Computed values

DFT-r2SCAN gives H_i near the Al2O3/In0.5Ga0.5As(110) interface (8.0 Å into the In0.5Ga0.5As from interface 2, the lower (110) face of In0.5Ga0.5As against Al2O3, bonded to 1 As at charge +1, bonded to 1 Ga at charge -1) (remark: one site in one model; a metastable level in HSE06; its depth differs with its charge; the same calculation in HSE06 missed its lab check) a transition level above valence band of In0.5Ga0.5As (0/-1) of 0.08 eV. PBE0-D3(BJ)//ωB97X-D3(BJ) gives the gas-phase ion-pair formation e⁻ + HfH(NMe2) → HfH⁻ + NMe2⁺ (rearranged) + e⁻ (remark: not checked against measurements; the spin-orbit correction may lower a closed shell slightly too much) a thermochemical threshold energy at 0 K of 9.51 eV. PBEsol on HSE06 geometries predicts that a vacancy–Sn defect pair (V_Si–Sn_Ge) in zincblende SiGe in F-43m (an ordered alloy, charge +1, spin 1/2, about Cs symmetry, nucleus: Si with 3 Ge at 2.39 to 2.44 Å and 1 Sn at 2.68 Å, 5.86 Å from the atom with the most spin) (remark: sensitive to the k-mesh) has a net spin on the atom (in its Voronoi cell) of 0.053 electrons. DFT-PBEsol predicts that tetragonal (P42/nmc) HfO2 with La on 3.12% of the cation sites and H on 1.56% of the anion sites (stress-free, one quasi-random Hf31LaO63H cell) (remark: the same calculation in r2SCAN+rVV10 missed its lab check) has an energy relative to the polar Pca21 phase of 75.3 meV per formula unit. DFT-HSE06 predicts that a Si dangling bond (backed by three Si) near the interface of HfSiO4 on Si(001) (0.5 Å into the Si from interface 2, the lower (001) face of Si against HfSiO4, total charge 0, reaction: Si-Cl + H2O → Si-OH + HCl) (remark: one path at one site in one model; not checked against measurements) has an energy of the initial state relative to the neutral passivated site alone and H2O in the gas of -0.40 eV and an energy of the final state relative to the neutral passivated site alone and H2O in the gas of 0.92 eV. ωB97X-D3(BJ) predicts that the gas-phase abstraction reaction Al(CH3CH(CH3)O)(CH3)2 + CF3 → Al(CH3C(CH3)O)(CH3)2 + CHF3 has a reaction entropy at 298 K and 1 bar of 1.0 J/(mol K) and a zero-point contribution to the reaction enthalpy of -2.0 kJ/mol. ωB97M-V/SMD//B3LYP-D4 gives In–O bond cleavage by F⁻ in the indium silicate cluster model In(OH)2(H2O)-OSi(OH)3 in aqueous solution (plus 3 explicit H2O, etchant conc. 1 M, route beginning with attachment of the incoming group to the metal) (remark: this method missed its lab check; includes the metal's uptake of water; the metal may hold too few waters; forms with a further bridge, which can be much lower, were left out) an electronic energy of the reactant complex relative to the separated reactants of -112.4 kJ/mol and an electronic energy of the first transition state relative to the separated reactants (In-F forms) of -98.1 kJ/mol. r²SCAN with semicore states gives an O atom (bonded to 2 In, 1 Ga and 1 Zn at 1.87 to 2.23 Å) in amorphous In-Ga-Zn oxide (In:Ga:Zn = 3:2:1) (defect-free, quenched sample 5) (remark: such values missed their lab check; a learned potential made the glass) a quadrupole coupling C_Q of ¹⁷O of -2.88 MHz. HSE06 ΔSCF on r²SCAN+rVV10 geometries gives a C atom (bonded to O and Co, and to O of the surface) of intact adsorbed dicobalt hexacarbonyl tert-butylacetylene on Al2O3(0001) (α phase, clean surface) (at a coverage of 0.73/nm²) (remark: its lab check passed, but had no case like this; a bond of the surface opens; less sure, as electrons probably drifted into a level that the hole pulls down) a core-level C 1s binding energy (from the vacuum level of the adsorbate-free surface, calibrated to one measured line) of 293.60 eV. DFT-HSE06 gives a Si dangling bond (backed by two Si and one O) with added Cl near the interface of SiO2 on Si(001) (1.3 Å into the Si from interface 1) (remark: one site in one model; the site was built around H, so may be tight; a lower structure may be missing; not checked against measurements) a passivation reaction energy (negative if exothermic) exchanging atoms with Cl2 molecules (Fermi level at mid-gap of Si) of -2.96 eV and a passivation reaction energy (negative if exothermic) from HCl, releasing 1/2 H2 (Fermi level at mid-gap of Si) of -1.98 eV. HSE06 on r²SCAN geometries gives an O atom (bonded to 3 Ga; to 2 Ga without the defect; 2.69 Å from the defect) at an O vacancy holding two H (charge 0; as two H on metals; the missing O was bonded to 3 Ga; nearest metals Ga at 1.7 Å, Ga at 2.1 Å, Ga at 2.9 Å, Ga at 3.2 Å and Ga at 3.5 Å) in amorphous Ga2O3 (remark: such values missed their lab check; a learned potential made the glass) a quadrupole coupling C_Q of ¹⁷O of 4.75 MHz. r²SCAN with HSE06 band edges gives a Ni interstitial in zircon (ZrSiO4) (remark: a lower state may be missing) a highest stable charge of 3 e. r²SCAN ΔSCF on HSE06 geometries gives an O atom (bonded to 1 Ge at 1.84 Å and 2 Al at 1.85 to 1.92 Å; 1.8 Å from the defect's centre; 1.5 Å into the amorphous Al2O3 from the interface) at a Ge dangling bond (backed by three Ge) (charge +1; 0.3 Å into the Ge from the interface) in a stack of Al2O3 on Ge(001) (remark: atoms' shifts narrowly missed their lab check; one small model of the interface; includes a wider rearrangement of the stack) a core-level O 1s binding-energy shift (relative to the mean line inside the amorphous Al2O3 without the defect) of 0.06 eV. LAK on r²SCAN geometries gives an O atom (bonded to 3 Ga at 1.82 to 1.97 Å) in amorphous gallium-zinc oxide (5:1 Ga:Zn) (quenched, defect-free, sample ID 4) (remark: such values missed their lab check; a learned potential made the glass) a quadrupole coupling C_Q of ¹⁷O of 4.46 MHz. ωB97X-D3(BJ) gives the reactant complex of the gas-phase protolysis GaF3 + CH3SH → Ga(CH3S)F2 + HF (singlet) a H-F distance (bond that the reaction forms) of 3.05 Å and a H-F Mayer bond order (bond that the reaction forms) of 0.00. LAK ΔSCF on r²SCAN geometries gives a metal with a share of the trapped electrons at an O vacancy (charge 0) in amorphous In-Ga-Zn oxide (In:Ga:Zn = 1:3:6) (remark: not checked against measurements; a learned potential made the glass; some sites may ionize in a larger cell) a core-level In 3d binding-energy shift (relative to its element's mean in the defect-free film, mean over 5 sites where that is In) of -0.29 eV, a core-level In 3d binding-energy shift (relative to its element's mean in the defect-free film, lowest of 5 sites where that is In) of -0.72 eV, a core-level In 3d binding-energy shift (relative to its element's mean in the defect-free film, highest of 5 sites where that is In) of 0.15 eV and a scatter (1σ) of the core-level In 3d binding-energy shift (over 5 sites where that is In) of 0.36 eV. RPBE//rev-vdW-DF2 gives AlCl2F on Al/Ir-terminated IrAl(110) with 11.7 preadsorbed F atoms/nm² (slab cell with a surface area of 1.02 nm²) (remark: the same calculation in rev-vdW-DF2 missed its lab check on clean surfaces; the surface itself rearranges; an adsorbed state may be short-lived; the layer has a lower arrangement that the search missed; may include a further rebuilding of the surface) an adsorption energy (negative if bound) of -0.09 eV. r²SCAN+rVV10 predicts that an N atom (in a molecule with no bond to the surface; bonded to 2 H and C; accepting an H bond from O) of intact adsorbed ethylenediamine on hydroxylated α-cristobalite SiO2(101) (single silanols, 4.9 OH/nm²) (at a coverage of 0.61/nm²) has a bond length N-H of 1.01 Å, a bond length N-C of 1.48 Å, a hydrogen-bond length from H to its acceptor (accepted from O) of 1.66 Å and a height above the adsorbate-free surface's top heavy atom of 1.8 Å. ωB97M-V//ωB97X-D3(BJ) gives the gas-phase ion-pair formation e⁻ + AsMe2(SiMe3) → AsMe2⁻ + SiMe3⁺ + e⁻ (remark: not checked against measurements) a thermochemical threshold energy at 0 K of 8.28 eV. RPBE//r²SCAN+rVV10 predicts that the reaction Ba* + 2 F* + HCl(g) → Ba vacancy + BaFCl(g) + HF(g) at a top Ba atom (originally bonded to 7 F) on (111) BaF2 (1.48 nm² slab cell) (remark: r2SCAN+rVV10 missed its lab check on which materials etch) has an overall reaction energy per atom removed of 4.08 eV. DFT-HSE06 predicts that interstitial Cl in galena (PbS) in Fm-3m (with the pure elements as reservoirs) (remark: a lower state may be missing; not checked against measurements) has a formation energy with Fermi level at valence band top (charge -1) of 1.56 eV. HSE06 on r²SCAN geometries predicts that a Zn atom (bonded to 4 O; 2.78 Å from the defect) at interstitial H (charge -1; as a hydroxyl; nearest metals Ga at 2.4 Å, Zn at 2.6 Å, Zn at 2.7 Å, Zn at 2.8 Å and Zn at 2.8 Å) in amorphous gallium-zinc oxide (1:5 Ga:Zn) (remark: such values missed their lab check; a learned potential made the glass; metals trap two of the electrons, and in HSE06 such forms are almost never as stable as charge +1; includes a lasting rearrangement of the glass) has a quadrupole coupling C_Q of ⁶⁷Zn of 27.9 MHz. DFT-r2SCAN predicts that Si on Zn's site in MgZn7Se8 in F-43m (an ordered alloy, on the 24g site with 4 Se neighbours at a mean 2.46 Å) (remark: this charge state isn't settled) has a Bader charge of the Si atom (defect charge +2) of 2.16 e and a Bader charge of the Si atom (defect charge 0) of 0.83 e. HSE06 on r²SCAN geometries gives an In atom (bonded to 5 O; 3.11 Å from the defect) at interstitial H (charge +1; as a hydroxyl; nearest metals In at 2.6 Å, Ga at 2.6 Å, Ga at 2.7 Å, In at 2.9 Å and In at 2.9 Å) in amorphous indium-gallium oxide (3:1 In:Ga) (remark: such values missed their lab check, which had only other elements; a learned potential made the glass) a quadrupole coupling C_Q of ¹¹⁵In of -100 MHz.